First-principles data

r²SCAN+rVV10 predicts that 1,2,4-triazole adsorbed on bare RuO2(110) (intact molecule, surface coverage 0.85 nm^-2) (remark: the slab's magnetism is unchecked; the slab's magnetism is probably much exaggerated) has a Q_Bader(adsorbate), net of 0.14 e, a work function change upon adsorption of -0.23 eV and an adsorbate magnetic moment, Hirshfeld spin analysis, magnitude of 0.01 μ_B.
rev-vdW-DF2//r²SCAN+rVV10 predicts that the etch step (*Si)2(*SiH)SiH + Cl2(g) → (*Si)(*SiH)SiHCl + *SiCl (Cl2 breaking the Si-Si back bond) on (2×1) Si(100) with H on every dimer atom, one each (simulation cell with a 1.18 nm² cross-section parallel to the surface) (remark: not checked against measurements) has an initial-state adsorption energy E_ads (negative values indicate binding) of -0.29 eV.
r²SCAN on r²SCAN+rVV10 geometries predicts that a surface W atom (bonded to 10 W, and to Cl and Al of the adsorbate; 0.1 Å above the adsorbate-free surface's top heavy atom; one of 2 alike) beside reacted AlCl3 (split into AlCl (on W) and 2 × Cl (on W)) on pristine W(110) (adsorbed at an areal density of 0.88/nm²) (remark: other products may be lower) has a ground-state Bader charge of W of -0.21 e, a Q_Bader of W (final state, incl. core-hole charge) of -0.79 e and a spread of initial-state W 4f7/2 binding-energy shifts over like sites (maximum minus minimum) of 0.18 eV.
PBE0-D3(BJ)//ωB97X-D3(BJ) predicts that the gas-phase reaction MoCl5 + Si(OCH3)(OSiH3)3 → Mo(OSi(OSiH3)3)Cl4 + CH3Cl (second reactant: a molecular model of a methoxy group; surface modeled: silica) (remark: not checked against measurements) has a 298 K activation enthalpy for the doublet channel measured from the separated-reactant asymptote of 149.0 kJ mol⁻¹.
rev-vdW-DF2 gives the elementary step CHOH* → HCO* + H* on the Ru/Si-terminated (110) surface of RuSi in the CsCl structure type (remark: not checked against measurements) a surface reaction energy ΔE, each adsorbate in its own cell of -0.17 eV.
HSE06-D3(BJ)//r²SCAN+rVV10 gives the reaction O-H* + O-Hf(NEtMe)3* → (O)2Hf(NEtMe)2* + HNEtMe (later ligand exchange; following O-H* + Hf(NEtMe)4 → O-Hf(NEtMe)3* + HNEtMe; the grafted Hf is bonded to two O of the surface) on hydroxylated m-ZrO2(-111), OH_br density = 4.5 nm⁻² (br = bridging) (cell cross-section 1.33 nm² parallel to the surface) (remark: not checked against measurements; other bonds change too) a ΔE_rxn (separated products) of 1.49 eV and a ΔE_des of the gaseous product of 0.55 eV.
HSE06 hybrid DFT gives an N vacancy near the interface of Si3N4 deposited on the polar faces of Al0.25Ga0.75N (depth 0.8 Å in Al0.25Ga0.75N, interface 2 = N-polar (000-1) Al0.25Ga0.75N meeting Si3N4, 3 Ga + 1 Si nearest neighbours) (remark: one site in one model; this method missed its lab check) an isotropic Ga-69 hyperfine coupling constant of the atom with the largest spin density, charge state 0 of 879.0 MHz.
r2SCAN meta-GGA predicts that wurtzite-type Ga0.75Sc0.25N with boron substituted on 2.08% of the cation sites (stress-free, single Ga35Sc12BN48 special quasirandom structure, collective polarization reversal through the hexagonal-BN-like intermediate) (remark: not checked against measurements) has an energy barrier to polarisation reversal, ΔEb of 270.0 meV per formula unit and a ΔE between final and initial polarization states, E_final − E_initial, with dopants kept on their original sites of -0.3 meV per formula unit.